Calculated properties

Crystal & Symmetry & Case & Functional & Remark & Result \\
\hline
rhombohedral SnAu₅ & No. 155 & Mn_Au center (next to 9 Au and 3 Sn), 1 in every 20 substituted & HSE & - & spin polarisation near the Fermi level -8.51 %; largest spin moment on one atom 4.613 μB \\
tetragonal CoIr₂Mo(100) slab & No. 139 & 3.8-Å-thick slab & GGA-PBEsol & doubtful & spin polarisation near the Fermi level -7.49 % \\
trigonal Sn₂NbHfS₈ & No. 156 & vanadium-on-Sn substitution (site 2 of 2), 1 in every 6 substituted & rVV10 & doubtful & spin polarisation near the Fermi level 4.12 %; net spin moment of the cell 1.881 μB \\
Ag & Fm-3m & Re substituting for Ag, 1 in 27 & r²SCAN & - & spin polarisation near the Fermi level -25.14 % \\
trigonal ZnCoZr & No. 157 & Au_Co center (9-fold site), 1 in every 9 substituted & r²SCAN & doubtful: the run may have ended in a false, metastable or unconverged electronic or spin state & spin polarisation near the Fermi level -9.09 %; net spin moment of the cell 1.817 μB; largest spin moment on one atom 1.151 μB \\
CrSnO2 & P63/mmc & - & GGA-PBEsol & - & spin polarisation near the Fermi level 45.84 %; largest spin moment on one atom 2.550 μB \\
tetragonal AlNi₂V(110) slab & No. 123 & 3.7-Å-thick slab & r²SCAN & - & spin polarisation near the Fermi level 15.92 %; largest spin moment on one atom 1.382 μB \\
MgCu4Bi & F-43m & Mn substituting for Cu, 1 in 16 & r²SCAN & - & spin polarisation near the Fermi level -3.24 %; net spin moment of the cell 4.319 μB; largest spin moment on one atom 4.055 μB \\